Simulation summary

Within r2SCAN-L, monoclinic VPt3S4Se4 in Pm, No. 6 is found to have a net magnetic moment of 0.08 μB per atom.

rhombohedral intermetallic Pd5Ni in R32, No. 155 was studied in vdW-DF2, where its net magnetic moment equals 0.42 μB per atom.